Computed values

Measurements on CoTe2 (Pnnm) find a formation enthalpy of -19.5 kcal/mol, or -0.282 eV/atom (measured at 603-723 K, corrected to 298 K with estimated heat capacity change, emf cell). Calculations on CoTe2 [Pa-3, cubic] with r²SCAN yield a formation energy from the elements of -0.1 eV atom⁻¹.

With r2SCAN+rVV10, we obtain for CrMoO5 [P-1] a formation energy from the elements of -2.1 eV atom⁻¹.